{"compound": "Co2 Ga5 Ru3", "space_group": "#166", "system": "(0001) in-plane biaxial strain of +1.5%", "method": "DFT (PBE)", "a [Å]": 4.262, "c [Å]": 25.58, "D_calc [g cm⁻³]": 9.528, "average nearest-neighbor distance [Å]": 2.504, "shortest Co nearest-neighbour distance [Å]": 2.458, "d_max from Co to its first coordination shell [Å]": 2.975}